According to r2SCAN+rVV10, Y2Se2S [Immm] has an energy of formation of -2.24 eV/atom.
At the DFT (r2SCAN) level, HfTaCo [Fmmm] shows an energy of formation of -0.17 eV/atom.
At the DFT (r2SCAN) level, Cs2RbGaF6 [Fm-3m] shows an energy of formation of -3.07 eV/atom.
At the r2SCAN+rVV10 level, La6Sb3As2Se [C2/m] shows an energy of formation of -1.76 eV/atom.
At the DFT (r2SCAN) level, AgCuZnF6 [P-31c] shows an energy of formation of -1.91 eV/atom.
According to DFT (r2SCAN), LaSn2 [Cmcm] has an energy of formation of -0.69 eV/atom.
At the DFT (r2SCAN) level, NbMnPd6 [P4/mmm] shows an energy of formation of -0.45 eV/atom.
According to DFT (r2SCAN), Ca3MgZn [Cmcm] has an energy of formation of -0.09 eV/atom.
According to DFT (r2SCAN), BiInTa2O8 [P-1] has an energy of formation of -2.50 eV/atom.
According to DFT (r2SCAN), K2NaHgF6 [P21/c] has an energy of formation of -2.34 eV/atom.
At the DFT (r2SCAN) level, Zr2Pt9Au [P4/mmm] shows an energy of formation of -0.76 eV/atom.
At the r2SCAN+rVV10 level, NbSe2Br2 [P-1] shows an energy of formation of -0.90 eV/atom.
According to r2SCAN+rVV10, Tl2NpI2Cl4 [C2/m] has an energy of formation of -1.51 eV/atom.
At the DFT (r2SCAN) level, LaCu2InGe [P4/nmm] shows an energy of formation of -0.54 eV/atom.
According to DFT (r2SCAN), Ca2PbUO6 [R3] has an energy of formation of -2.92 eV/atom.
At the DFT (r2SCAN) level, HfTiSi2 [Pmc21] shows an energy of formation of -0.80 eV/atom.
At the DFT (r2SCAN) level, Sr2AuZn3 [Fmmm] shows an energy of formation of -0.43 eV/atom.
According to DFT (r2SCAN), Y4PNSe2 [P2/m] has an energy of formation of -1.94 eV/atom.
According to DFT (r2SCAN), V2CoPt3 [Cmmm] has an energy of formation of -0.48 eV/atom.
At the r2SCAN+rVV10 level, Ag2CdIBr3 [P1] shows an energy of formation of -0.58 eV/atom.
At the r2SCAN+U+rVV10 level, Cs2NaNiBr6 [P-3m1] shows an energy of formation of -1.35 eV/atom.
At the DFT (r2SCAN) level, LaNiCuAl2 [P4/nmm] shows an energy of formation of -0.45 eV/atom.
At the r2SCAN+rVV10 level, Cs3Ta2AsS11 [P21/c] shows an energy of formation of -1.03 eV/atom.
At the DFT (r2SCAN) level, Ti2Fe2Ni2GaAl [P-4m2] shows an energy of formation of -0.44 eV/atom.